The (101) surface of kyanite (Al2SiO5) (space group P-1) was studied in DFT-r2SCAN, where its surface energy equals 1.47 J/m².

a GdZnSn(0001) slab (space group P63/mmc, hexagonal) was studied in DFT-r2SCAN, where its surface energy equals 1.24 J/m².

a Ca2AlVO5(010) slab (space group Ima2, orthorhombic) was studied in DFT-r2SCAN, where its surface energy equals 1.51 J/m².

Within r2SCAN+rVV10, a Th2Cu2Sn(111) slab (space group P4/mbm, tetragonal) is found to have a surface energy of 1.50 J/m².

The (10-11) surface of MgAl10O16 (space group R3m) was studied in DFT-r2SCAN (remark: may be polar), where its surface energy equals 1.75 J/m².

Within DFT-r2SCAN, the (113) surface of FeNiPt6 (space group P4/mmm) is found to have a surface energy of 2.01 J/m².

a CaCuBi(11-24) slab (space group P63/mmc, hexagonal) was studied in DFT-r2SCAN, where its surface energy equals 0.66 J/m².

a Ho4NiRh3(112) slab (space group Pmmm, orthorhombic) (treated as non-magnetic) was studied in DFT-r2SCAN, where its surface energy equals 1.38 J/m².

a Fe3Al2Ge(10-13) slab (space group P63/mmc, hexagonal) was studied in DFT-r2SCAN, where its surface energy equals 1.70 J/m².

a ThRuSi2(100) slab (space group P21/m, monoclinic) was studied in DFT-r2SCAN, where its surface energy equals 1.62 J/m².

The (110) surface of AgAu7Al2 (space group I4/mmm) was studied in DFT-r2SCAN, where its surface energy equals 0.94 J/m².

a Ba2YFe3O8(101) slab (space group P4/mmm, tetragonal) was studied in DFT-r2SCAN, where its surface energy equals 1.09 J/m².